[LDA] hexagonal CrN2W (P-6m2), -1.5% biaxial strain in the (0001) plane, other dimensions held: calculated band gap = 0.0 eV
[MEAM (force field)] orthorhombic Cr2Fe2Ni (Fmm2) (remark: without LO-TO splitting): highest-frequency Γ mode without LO–TO splitting = 268 cm⁻¹
[GGA-PBEsol] orthorhombic Nb3Zr (Cmmm), -1.2% biaxial strain in the (001) plane: unit-cell parameter a = 3.258 Å, b-axis lattice constant = 4.722 Å, cell parameter along the c axis = 9.551 Å, crystallographic density D_x = 8.362 g/cm^3, average distance from each atom to its closest neighbor = 2.803 Å, shortest Zr–X distance (X in the first shell) = 2.868 Å
[r²SCAN] monoclinic ordered In0.625Al0.375P0.5As0.5 (Cm): ΔE_f = -0.5 eV/atom